Computed values

compound; space group; case; method; remark; calculated bandgap [eV]; experiment
RbScS2; R-3m; (11-20) surface, 5.7 Å film; WC; -; 1.35; -
hexagonal ordered Zr0.5Ti0.5As; P6_3mc, #186; (11-20) surface plane, film thickness 7.4 Å; PBEsol; -; 0.00; -
SrS; -; (001) film, about 15 Å thick, with Pb for the outermost Sr; BLYP; -; 1.44; -
monoclinic AgSbS2; P2/c, #13; -; r2SCAN; -; 0.84; AgSbS2 (phase not stated): band gap 1.72 eV
tetragonal Ca3CuN2O; P4/mmm, #123; -; HSE06; -; 0.00; -
monoclinic Mg2Zr6Co5Ru3; Pm, #6; -; PBEsol; -; 0.00; -
rhombohedral CdInSbSe; R3m, #160; (11-20) surface plane, film thickness 11.2 Å; HSE06; -; 1.47; -
tetragonal Ta7Mo; I4/mmm, #139; (100) surface plane, film thickness 9.2 Å; HSE06; -; 0.00; -
tetragonal LaZrAs; P4/nmm, #129; (100) surface plane, film thickness 10.4 Å; mBEEF; -; 0.00; -
Cs2TlVF6; -; film, in (110) orientation,, about 13 Å thick, with hydrogen in place of the outermost fluorine; r2SCAN; doubtful: the cell isn't fully relaxed; 0.44; -
SrRhZn; -; film, in (100) orientation,, with a thickness of about 9 Å, orientation given in the ordered crystal's own axes; r2SCAN; -; 0.00; -
PbN3Br; Pnma; (010) surface, 4.2 Å film; r2SCAN; -; 3.35; -
rhombohedral PdNi2Si4; R-3m, #166; -; HSE06; -; 0.00; -
orthorhombic ordered Sn0.5Si0.5O2; Cmmm, #65; (010) surface plane, film thickness 6.4 Å; HSE06@PBE; -; 3.47; -
orthorhombic NbSi2C3; Imm2, #44; (010) surface plane, film thickness 9.7 Å; r2SCAN+SOC; -; 0.00; -
monoclinic W4MoS7Se3; Cm, #8; atomically thin sheet, number of layers: 1; HSE06+D3(BJ); -; 2.21; -
MgGaAs; C2; (100) surface, 11.1 Å film; HSE06; -; 0.41; -
Ca5PdAu4; -; film, in (110) orientation,, about 8 Å thick, with silver in place of the outermost gold; optPBE-vdW; -; 0.00; -
monoclinic SrSbS2I; P2_1/m, #11; -; SOGGA; -; 1.74; -
Ir2CoGe4; C2/m; -; HSE06; -; 0.00; -
Pt4Au4MgAg7; R3m; -; WC; -; 0.00; -
orthorhombic ordered HgSe0.6Te0.4; Imm2, #44; (010) surface plane, film thickness 11.1 Å; HSE06; -; 0.87; -
monoclinic TiV4Cr; C2/m, #12; (010) surface plane, film thickness 8.3 Å; HSE06; -; 0.00; -
tetragonal In3Al2AsSb4; I-4m2, #119; (100) surface plane, film thickness 8.9 Å; PBEsol; -; 0.50; -